Ti3ZnIn2 in P4/mmm by HSE12s => mean atomic volume 17.8 Å³ per atom
Ti2Si2O7 in C2/m, #12 by DFT (PBEsol) => mean atomic volume 10.9 Å³ per atom
Al2SrS4 in I422, #97, -0.8% equibiaxial strain in (110) by r2SCAN meta-GGA => mean atomic volume 23.4 Å³ per atom
MoNb3S8 in R3m, #160, -1.5% equibiaxial strain in (0001) by HSE06+D3(BJ) => mean atomic volume 17.1 Å³ per atom
Al4N2PAs in Cm, #8 by DFT (PBEsol) => mean atomic volume 15.4 Å³ per atom
Y4NS3 in Cmmm, #65 by MACE-MPA-0 (machine-learned potential) => mean atomic volume 19.7 Å³ per atom
LiKMoSe4 in I-4 by r2SCAN meta-GGA => mean atomic volume 37.7 Å³ per atom
SnInCu2Au2 in I4mm, #107 by HSE06 hybrid DFT => mean atomic volume 18.1 Å³ per atom